Computed values

| compound | space group | case | functional | remark | E_f [eV atom⁻¹] |
|---|---|---|---|---|---|
| SrCaZrVO6 | Pmmm | - | PBEsol | - | -3.03 |
| Pb5ZnS4Se2 | Amm2 | - | rev-vdW-DF2 | - | -0.49 |
| ordered Ta₀.₅Nb₀.₅Ru₃ | P4/mmm, tetragonal | - | PBEsol | - | -0.15 |
| CoNiCuIn | F4̄3m, cubic | - | MACE-MPA-0 (machine-learned potential) | - | 0.16 |
| WVSe4 | P21/c | spins ferromagnetic | PBE | doubtful | -0.38 |
| LiAgF₂ | Pmn2₁, orthorhombic | - | LDA | - | -2.21 |
| CaGeCO | P3m1, trigonal | - | r2SCAN | - | 0.00 |
| MgCoGa₄ | I4/mcm, tetragonal | - | PBE | - | -0.14 |